Computed values

| crystal | symmetry | functional | remark | energy of formation [eV per atom] |
|---|---|---|---|---|
| In2Al4P5As | P3m1 | HSE06 | doubtful: it includes the strain energy of another functional's geometry | -0.56 |
| CaLaGa4 | Imm2 | vdW-DF2 | - | -0.50 |
| Cu<sub>2</sub>HgGeTeS<sub>2</sub>Se | Cm, no. 8 | PBEsol | - | -0.22 |
| RhSn<sub>2</sub> | Fm-3m, no. 225 | RPA@r2SCAN | - | -0.45 |
| TiV2SiC4 | P3m1 | vdW-DF-C09 | doubtful: it includes the strain energy of another functional's geometry | -0.02 |
| CsYCdI<sub>6</sub> | P312, no. 149 | HSE06 | - | -1.42 |
| SrAc2S2H4 | I4/mmm | PBEsol | - | -1.26 |
| YAg2Al | P63/mmc | PBEsol | - | -0.37 |